Calculated properties

- Cd1 Hg2 Te3 (Cmc21, #36): r2SCAN meta-GGA ΔEf -0.31 eV/atom
- Ca4 Cu3 Ni1 (Pmm2, #25): TM (remark: doubtful: it includes the strain energy of another functional's geometry) ΔEf 0.01 eV/atom
- C10H10AuN2Se8 (P-1, #2): HSE06+D3(BJ) (remark: doubtful: it includes the strain energy of another functional's geometry) ΔEf 0.14 eV/atom
- Co3CuN (Pm-3m): DFT (PBEsol) ΔEf -0.04 eV/atom
- Al8AsP3Sb4 (C2): DFT (PBEsol) ΔEf -0.30 eV/atom
- MoAg (Pmma): r2SCAN meta-GGA ΔEf 0.54 eV/atom
- Al2 Fe1 Ir2 Mn1 Ti2 (P-4m2, #115): r2SCAN meta-GGA ΔEf -0.75 eV/atom
- In4 Ir1 Lu5 (P4/mmm, #123): DFT (PBEsol) ΔEf -0.55 eV/atom
- Ba2 Bi1 F1 O3 (P4/nmm, #129): LAK (remark: doubtful: it includes the strain energy of another functional's geometry) ΔEf -2.55 eV/atom
- Be4 Na1 Sb3 (R-3m, #166): SevenNet-l3i5 (machine-learned potential) ΔEf 0.10 eV/atom
- C4H4I2HgN2 (C2/c): HSE06+D3(BJ) (remark: doubtful: it includes the strain energy of another functional's geometry) ΔEf -0.07 eV/atom
- Ge4 S1 Se2 Sn1 Te2 (C2/m, #12): AM05 (remark: doubtful: it includes the strain energy of another functional's geometry) ΔEf -0.17 eV/atom